| Compound | System | Method | Remark | Result |
|---|---|---|---|---|
| F interstitial in an amorphous In-Zn mixed oxide (In:Zn = 1:1 by moles of metal) | site where it relaxes to a fluoride ion in charge state -1, F coordinated to two In atoms at 2.14 and 2.29 Å, EF at the CBM, relative to ½F2 | HISS | a learned potential made the glass; not checked against measurements; one site in one model | E_form, charge state -1 -3.70 eV |
| SiBrN(CH3)2(ads) on Si-terminated TiSi2(111), C54 phase | - | rev-vdW-DF2 | this method missed its lab check | formation energy referenced to gas-phase CH4, NH3, SiH4, HBr and H2 -0.26 eV |
| CH2CH(CH2)O/Mo(111) | - | optB88-vdW//rev-vdW-DF2 | the same calculation in rev-vdW-DF2 missed its lab check | formation energy w.r.t. CH4(g) + H2O(g) + H2(g) 1.44 eV |
| fluorine-on-oxygen substitutional defect in amorphous indium-gallium-zinc oxide (In:Ga:Zn molar ratio of 5:1:3) | O site with d(O–Ga) = 1.85 Å and d(O–Zn) = 1.94, 1.95 Å in the defect-free cell, εF at CBM, μ = ½E(F2) and ½E(O2) | r²SCAN | a learned potential made the glass; not checked against measurements; one site in one model; in a larger cell the conduction band may take its electrons | E_form, charge state -1 0.88 eV |
| Ir(CH3C(O)CC(CH3)O)(cod) adsorbed on Ir(111) | cod: 1,5-cyclooctadiene | RPBE//rev-vdW-DF2 | the same calculation in rev-vdW-DF2 missed its lab check | reaction energy to form it from solid iridium and gaseous CH4, H2O and H2 16.17 eV |
| N adatom on Ru(0001) precovered with 5.9 N atoms per nm² | in-plane cell area 1.02 nm² | rev-vdW-DF2 | this method missed its lab check on clean surfaces | ΔEf [NH3(g)/H2(g) reference] 0.69 eV; ΔΔE_ads vs. clean surface (positive = weaker binding) 1.06 eV |
| O vacancy binding two H atoms in amorphous In-Ga-O (In:Ga = 2:1) | mean over sites, EF = E_CBM, vs. ½O2 and ½H2 | HSE06 (relaxed in HSE06) | a learned potential made the glass; not checked against measurements | E_form, charge state +2 2.37 eV; E_form, charge state 0 4.06 eV |
| OOH/Pt(111) | - | RPBE//rev-vdW-DF2 | the same calculation in rev-vdW-DF2 missed its lab check; some starts fell apart, so it may be short-lived | ΔEf [H2O(g)/H2(g) reference] 4.24 eV |
| SiCH2CHCH2* on Si-terminated PtSi(011) (setting with b < a < c) | - | RPBE//rev-vdW-DF2 | the same calculation in rev-vdW-DF2 missed its lab check | formation energy w.r.t. CH4(g) + SiH4(g) + H2(g) 2.67 eV |
| Cp adsorbed on Rh(111) precovered with 7.9 CO per nm² | in-plane cell area 1.01 nm² | r²SCAN+rVV10//rev-vdW-DF2 | the same calculation in rev-vdW-DF2 missed its lab check on clean surfaces; the slab's lower magnetic state isn't used | ΔEf [CH4(g)/H2(g) reference] 4.22 eV; ΔΔE_ads vs. clean surface (positive = weaker binding) 0.21 eV |
| Ti(NH2)Br2/TiN(100) with mixed N/Ti termination | - | r²SCAN+rVV10//rev-vdW-DF2 | the same calculation in rev-vdW-DF2 missed its lab check | reaction energy to form it from solid titanium and gaseous HBr, NH3 and H2 -5.83 eV |
| Cl on O's site in amorphous In-Ga-Zn oxide (In:Ga:Zn = 4:2:3) | at an O site originally bonded to Zn at 2.08 Å, In at 2.11 Å, In at 2.18 Å, In at 2.21 Å, Fermi level at the conduction band minimum, against ½Cl2 and ½O2 | r²SCAN | a learned potential made the glass; not checked against measurements; one site in one model | E_form, charge state +1 2.03 eV |
| molecular O2 interstitial defect in amorphous InGaO (In/Ga = 1/5) | site next to a void, relaxing at q = 0 to triplet O2 with no O–metal bonds, Fermi level at the CBM, referenced to gas-phase O2 | HSE06 | a learned potential made the glass; not checked against measurements, and a related check on crystals missed; without dispersion; one site in one model; includes a lasting rearrangement of the glass | E_form, charge state -1 0.28 eV; E_form, charge state -2 -0.29 eV |
| CH3C(CH)(CH3)NH2/Co(0001) | - | r²SCAN+rVV10//rev-vdW-DF2 | the same calculation in rev-vdW-DF2 missed its lab check | formation energy w.r.t. CH4(g) + NH3(g) + H2(g) 2.85 eV |
| acac adsorbed on Co/Si-terminated CoSi(100) | acac: acetylacetonate | r²SCAN+rVV10//rev-vdW-DF2 | the same calculation in rev-vdW-DF2 missed its lab check; the slab's lower magnetic state isn't used | formation energy w.r.t. CH4(g) + H2O(g) + H2(g) 4.05 eV |
| iPr-amd adsorbed on Co/Si-terminated CoSi2(110) | iPr-amd: N,N'-diisopropylacetamidinate | rev-vdW-DF2 | this method missed its lab check | formation energy w.r.t. CH4(g) + NH3(g) + H2(g) 5.06 eV |